Computed values

| Compound | System | Functional | Remark | Result |
|---|---|---|---|---|
| thermal-mode ALD Mo on Mo(110) (precursor: Mo(C$_6$H$_6$)(CO)$_3$, co-reactant: H$_2$O) | doses: 10 Pa for 2 s then 100 Pa for 10 s, with 5 s purges | a mean-field microkinetic model on optB88-vdW//rev-vdW-DF2 (worse than guessing on published processes) | this model missed its lab check; the model has no sink for the precursor's carbon, so any that stays limits growth; saturation is unsure, as dense layers rebuild the surface; unlimited, CVD-like growth from an endless supply of gas, with solid C favoured; the precursor alone deposits more if its residues can form a compound | net Mo gain per ALD cycle at a substrate temperature of 300 °C 0.29 atoms/nm² |
| thermal ALD of MoSi2 on Si-terminated tetragonal MoSi2(112) from MoCl5, then Si3H8 | doses: 10 Pa for 2 s then 100 Pa for 10 s, with 5 s purges | a mean-field microkinetic model on optB88-vdW//rev-vdW-DF2 (worse than guessing on published processes) | this model missed its lab check; some by-products' volatility is assumed; saturation is unsure, as dense layers rebuild the surface; no growth of MoSi2, with solid MoCl2 favoured; that may be false, as this functional puts deposition too far uphill; not yet steady | net Mo gain per ALD cycle at a substrate temperature of 100 °C 0.00 atoms/nm²; net Si gain per ALD cycle at a substrate temperature of 100 °C -0.012 atoms/nm² |